First-principles data

Within DFT (PBE), PtMo4B4 (space group P2221) is found to have a bulk modulus B of 293 GPa.

Be3Ca2SiAs2 (space group P63/mmc) was studied in DFT (r2SCAN), where its bulk modulus B equals 71 GPa.